With rSCAN, we obtain for monoclinic Mg1 Sn5 Te6 (C2/m, no. 12) (remark: doubtful: the gap is so narrow that the bands may be inverted) a hole mass (harmonic mean over directions) of 0.106 m_e.

Calculations on monoclinic Au1 I6 Tl1 (C2/m, no. 12) with PBEsol yield an energy of formation of -0.38 eV/atom.

With HISS, we obtain for a Zn atom occupying an Al lattice site (site 1 of 2) in tetragonal Al3 Mn1 (I4/mmm, no. 139) (site fraction 1/27) a density of states within about 0.4 eV of the Fermi level of 0.335 states/eV per atom, a spin polarisation near the Fermi level of -5.26 %, a net spin moment of the cell of 27.84 μB and a largest spin moment on one atom of 3.749 μB.

Calculations on a (10-10)-oriented hexagonal Co5 Mo1 surface (P-62m, no. 189) (3.8 Å thick layer) with HSEsol yield a theoretical band gap of 0.00 eV.